Crystal	System	Method	Length of the most elongated W–W bond at the maximum stress [Å]	Radius of the largest void, to the nearest nucleus, at the highest stress [Å]	Greatest lateral slip between neighboring atoms at the critical strain (peak stress) [Å]
Σ3 (112)[1-10] symmetric tilt grain boundary in bcc W	strained perpendicular to the boundary plane at 0 K, in-plane lattice constants frozen, 20-site cell, smallest lateral dimension 2.7 Å, interboundary distance 13 Å, ENCUT 450 eV, strain from the clean-bicrystal length	r²SCAN	3.46	2.2	0.1